First-principles data

PBEsol ΔSCF on r²SCAN+rVV10 geometries run on Ir(111) with a quarter monolayer of O adsorbed at fcc hollows in a (2×2) pattern, surface Ir atom (bonded to 9 Ir, and to Cl of the adsorbate; 1.2 Å below the adsorbate-free surface's top heavy atom) beside adsorbed atomic Cl, adsorbed at a surface density of 0.98 × 10¹⁴ per cm² finished: Ir 4f7/2 binding energy (referenced to the Fermi level, calibrated to one measured line) = 60.60 eV, ΔE_B(Ir 4f7/2) relative to the substrate line = -0.21 eV